Computed values

A C atom (in C5H16NSi2; bonded to 3 H and Si; one of 5 alike) of reacted SiMe3(NHSiMe3) (split into C5H16NSi2 (on Al and N) and CH3 (on Al)) on clean AlN(10-10) slab (coverage 0.59 per nm²) was studied in r²SCAN ΔSCF on r²SCAN+rVV10 geometries (remark: its lab check passed, but had no case like this; other products may be lower), where its C 1s binding energy (referenced to the vacuum level of the adsorbate-free surface, calibrated to one measured line) equals 289.13 eV. Within PBEsol ΔSCF on r²SCAN+rVV10 geometries, a C atom (bonded to 3 H and C; one of 2 alike) of intact adsorbed SiH3(NEt2) on adsorbate-free Mo(110) (coverage 0.89 per nm²) (remark: its lab check passed, but had no case like this; at best metastable, as a reacted form is lower; the hole is probably overscreened in this small cell; a charge-transfer final state, so the main line may lie higher) is found to have a C 1s core-level binding energy relative to E_F (calibrated against one experimental peak) of 285.23 eV. A C atom (bonded to 3 H and O) of intact adsorbed MeOH on hydroxylated (1-102) surface of α-Al2O3 with OH coverages of 4.1 nm⁻² (terminal) and 4.1 nm⁻² (bridging) (coverage 0.82 per nm²) was studied in r²SCAN ΔSCF on r²SCAN+rVV10 geometries, where its C 1s binding energy (referenced to the vacuum level of the adsorbate-free surface, calibrated to one measured line) equals 291.93 eV. A C atom (in C4F5; bonded to 2 C and F; C-C 1.35 to 1.43 Å, C-F 1.37 Å) of reacted hexafluorobutadiene (split into F (on Hf) and C4F5 (on O)) on hydroxylated monoclinic HfO2(-111), with 2.3 terminal OH, 2.3 bridging OH and 2.3 H2O per nm² (coverage 0.76 per nm²) was studied in r²SCAN ΔSCF on r²SCAN+rVV10 geometries (remark: its lab check passed, but had no case like this; other products may be lower), where its C 1s binding energy (referenced to the vacuum level of the adsorbate-free surface, calibrated to one measured line) equals 291.41 eV. Within r²SCAN ΔSCF on r²SCAN+rVV10 geometries, a C atom (in C4H12NSi; bonded to 2 H, N and C; one of 2 alike) of the adsorbed product of the step O-H* + SiH2(NEt2)2 → O-SiH2(NEt2)* + HNEt2 on Si(100)-(2×1), with one OH and one H on each dimer, and every OH on the same side of the row (coverage 0.85 per nm²) (remark: its lab check passed, but had no case like this; the surface is metastable, as it has a lower form; the product may have lower forms) is found to have a C 1s binding energy (referenced to the vacuum level of the adsorbate-free surface, calibrated to one measured line) of 290.60 eV. Within PBEsol ΔSCF on r²SCAN+rVV10 geometries, a C atom (bonded to 3 H and C; 4.2 Å above the adsorbate-free surface's top heavy atom) of intact adsorbed ZnEt2 on adsorbate-free W(110) (coverage 0.88 per nm²) (remark: its lab check passed, but had no case like this; at best metastable, as a reacted form is lower; a charge-transfer final state, so the main line may lie higher) is found to have a C 1s core-level binding energy relative to E_F (calibrated against one experimental peak) of 284.32 eV. A C atom (bonded to 3 H and C) of intact adsorbed C2H5 on adsorbate-free Cu(111) (coverage 1.14 per nm²) was studied in r²SCAN ΔSCF on r²SCAN+rVV10 geometries, where its C 1s core-level binding energy relative to E_F (calibrated against one experimental peak) equals 284.38 eV. A surface C atom (bonded to 3 H, and to S of the adsorbate; 1.2 Å below the adsorbate-free surface's top heavy atom) beside reacted atomic S (turned into CH3S (with CH3 from the slab, on Si)) on low-cristobalite SiO2 (101) facet carrying trimethylsilyloxy groups at 2.4/nm² and OH at 2.4/nm² (coverage 0.61 per nm²) was studied in r²SCAN ΔSCF on r²SCAN+rVV10 geometries (remark: its lab check passed, but had no case like this; one of several forms of this termination; other products may be lower), where its C 1s binding energy (referenced to the vacuum level of the adsorbate-free surface, calibrated to one measured line) equals 289.93 eV. A C atom (in CO; bonded to O, and to 3 Pt of the surface) of the adsorbed product of the step Ni(CO)4 → Ni(CO)3* + CO* on adsorbate-free Pt(111) (coverage 0.94 per nm²) was studied in r²SCAN ΔSCF on r²SCAN+rVV10 geometries (remark: its lab check passed, but had no case like this; the program warned about the relaxation's electronic state; the product may have lower forms), where its C 1s core-level binding energy relative to E_F (calibrated against one experimental peak) equals 285.76 eV. A C atom (in C2H5Al; bonded to 3 H and C) of the adsorbed product of the step O-H* + O-AlEt2* → (O)2AlEt* + C2H6 (earlier: AlEt3 monomer binds at O-H and loses Et as C2H6) on am-InGaZnO4 with a surface OH concentration of 6.9 per nm² (coverage 0.86 per nm²) was studied in PBEsol ΔSCF on r²SCAN+rVV10 geometries (remark: its lab check passed, but had no case like this; one small patch, and a learned potential made the glass; the surface is metastable, as it has a lower form; the product may have lower forms), where its C 1s binding energy (referenced to the vacuum level of the adsorbate-free surface, calibrated to one measured line) equals 288.95 eV. A C atom (bonded to H and 2 C, and to Ti of the surface; one of 2 alike) of intact adsorbed CoCp(CO)2 on bare TiN(100) (coverage 0.86 per nm²) was studied in PBEsol ΔSCF on r²SCAN+rVV10 geometries (remark: its lab check passed, but had no case like this; partly dissociated, with a bond stretched by over 18%), where its C 1s core-level binding energy relative to E_F (calibrated against one experimental peak) equals 284.35 eV. Within PBEsol ΔSCF on r²SCAN+rVV10 geometries, a C atom (in C4F4; bonded to F and 2 C; C-F 1.34 Å, C-C 1.35 to 1.48 Å) of reacted hexafluorobutadiene (split into 2 × F (on Al) and C4F4 (on Al)) on adsorbate-free Al(111) (coverage 0.91 per nm²) (remark: its lab check passed, but had no case like this; other products may be lower) is found to have a C 1s core-level binding energy relative to E_F (calibrated against one experimental peak) of 285.45 eV. A C atom (in C2H5Zn; bonded to 3 H and C) of reacted ZnEt2 (split into C2H5Zn (on Ta) and C2H5 (on Ta)) on adsorbate-free Ta(110) (coverage 0.81 per nm²) was studied in PBEsol ΔSCF on r²SCAN+rVV10 geometries (remark: its lab check passed, but had no case like this; other products may be lower; a charge-transfer final state, so the main line may lie higher), where its C 1s core-level binding energy relative to E_F (calibrated against one experimental peak) equals 284.38 eV. A C atom (bonded to H and 2 C; one of 3 alike) of intact adsorbed pyridine on hydroxylated h-La2O3(0001) with 10.0 OH nm⁻² (coverage 0.83 per nm²) was studied in PBEsol ΔSCF on r²SCAN+rVV10 geometries (remark: its lab check passed, but had no case like this; one of several forms of this termination; the surface is metastable, as it has a lower form; a little less sure, as it converged slowly), where its C 1s binding energy (referenced to the vacuum level of the adsorbate-free surface, calibrated to one measured line) equals 289.86 eV. A C atom (in C3H7O; bonded to 3 H and C; one of 2 alike) of reacted iPrOH (split into C3H7O (on Zn) and H (on O)) on ZnO(0001) (wurtzite, hydroxylated, 5.6 bridging OH/nm²) (coverage 0.92 per nm²) was studied in r²SCAN ΔSCF on r²SCAN+rVV10 geometries (remark: the slab has an unscreened polarization field; the slab's own field lowers the top's lines by roughly 0.2 eV against the substrate's; other products may be lower), where its C 1s binding energy (referenced to the vacuum level of the adsorbate-free surface, calibrated to one measured line) equals 288.17 eV. A C atom (bonded to 3 H and C; 2.3 Å above the adsorbate-free surface's top heavy atom) of intact adsorbed AlEt3 on pristine (-111) facet of m-ZrO2 (coverage 0.75 per nm²) was studied in r²SCAN ΔSCF on r²SCAN+rVV10 geometries (remark: its lab check passed, but had no case like this), where its C 1s binding energy (referenced to the vacuum level of the adsorbate-free surface, calibrated to one measured line) equals 289.20 eV. Within HSE06 ΔSCF on r²SCAN+rVV10 geometries, a C atom (in C2H2; bonded to H and C, and to Ge of the surface) of reacted C2H2 (inserted into a surface Ge-Si bond) on (2×1)-reconstructed Si0.5Ge0.5(100) with each dimer atom capped by a single H (coverage 0.82 per nm²) (remark: one random arrangement of the alloy; other products may be lower; less sure, as electrons probably drifted into a level that the hole pulls down) is found to have a C 1s binding energy (referenced to the vacuum level of the adsorbate-free surface, calibrated to one measured line) of 288.55 eV. A C atom (bonded to 3 H and In; C-In 2.17 Å) of intact adsorbed InMe3 on bare GaN(10-10) (coverage 1.01 per nm²) was studied in PBEsol ΔSCF on r²SCAN+rVV10 geometries (remark: its lab check passed, but had no case like this; at best metastable, as a reacted form is lower), where its C 1s binding energy (referenced to the vacuum level of the adsorbate-free surface, calibrated to one measured line) equals 288.36 eV. Within r²SCAN ΔSCF on r²SCAN+rVV10 geometries, a C atom (in C2H6Ga; bonded to 3 H and Ga; C-Ga 1.97 Å) of reacted GaMe3 (split into C2H6Ga (on O) and CH3 (on Ga)) on adsorbate-free β-Ga2O3(010) (coverage 0.73 per nm²) (remark: its lab check passed, but had no case like this; the surface is metastable, as it has a lower form; other products may be lower) is found to have a C 1s binding energy (referenced to the vacuum level of the adsorbate-free surface, calibrated to one measured line) of 289.92 eV. Within PBEsol ΔSCF on r²SCAN+rVV10 geometries, a C atom (in a molecule with no bond to the surface; bonded to 3 H and C; one of 2 alike) of intact adsorbed AlMe2(OiPr) on Ru(0001), with a full layer of H in fcc hollows (coverage 0.99 per nm²) (remark: its lab check passed, but had no case like this; at best metastable, as a reacted form is lower) is found to have a C 1s core-level binding energy relative to E_F (calibrated against one experimental peak) of 283.96 eV. Within HSE06 ΔSCF on r²SCAN+rVV10 geometries, a C atom (in C5HF6O2; bonded to O and 2 C, and to N of the surface; one of 2 alike) of reacted hexafluoroacetylacetone (enol) (split into C5HF6O2 (on N and Si) and H (on N)) on adsorbate-free β-Si3N4(0001) (coverage 0.67 per nm²) (remark: its lab check passed, but had no case like this; the surface is metastable, as it has a lower form; other products may be lower) is found to have a C 1s binding energy (referenced to the vacuum level of the adsorbate-free surface, calibrated to one measured line) of 293.85 eV. A C atom (bonded to 2 O and C) of intact adsorbed acetic acid on clean In0.5Ga0.5As(110) slab (coverage 0.69 per nm²) was studied in PBEsol ΔSCF on r²SCAN+rVV10 geometries (remark: its lab check passed, but had no case like this; the alloy is an ordered stand-in; less sure, as electrons probably drifted into a level that the hole pulls down), where its C 1s binding energy (referenced to the vacuum level of the adsorbate-free surface, calibrated to one measured line) equals 293.23 eV. A C atom (in CH3; bonded to 3 H, and to Ir of the surface) of the adsorbed product of the step OMe* → O* + CH3* (earlier: OMe is adsorbed alone) on adsorbate-free Ir(111) (coverage 0.98 per nm²) was studied in RPBE ΔSCF on r²SCAN+rVV10 geometries (remark: the product may have lower forms), where its C 1s core-level binding energy relative to E_F (calibrated against one experimental peak) equals 282.60 eV.